{"formula": "cubic NiSi2 (nickel disilicide)", "sg": "Fm-3m, cubic", "case": "(331) facet, outer planes as cut: Si/Ni/Si/Si at depths of 0.0/0.3/0.6/1.2 Å", "xc": "rev-vdW-DF2", "remark": "not checked against measurements", "work function Φ [eV]": 4.89, "measured": "NiSi2 (Fm-3m): work function = 5.03 eV"}
{"formula": "cubic RuAl (ruthenium monoaluminide)", "sg": "Pm-3m, cubic", "case": "(430) facet, unreconstructed stepped surface with (110) terraces, edge termination favoured by PBEsol at midpoint chemical potentials, minimum coordination number 8 (on Al), Al-enriched by 0.5 atoms per period vs. bulk and terraces", "xc": "PBEsol", "remark": "not checked against measurements", "work function Φ [eV]": 4.63}